Within PET-MAD-S 1.6 (machine-learned potential), trigonal SnGeSi4 (space group P3m1) is found to have an E_form of 0.10 eV/atom.
Within r2SCAN meta-GGA, tetragonal Ti3Si5C8 (space group P-4) is found to have an E_form of -0.23 eV/atom.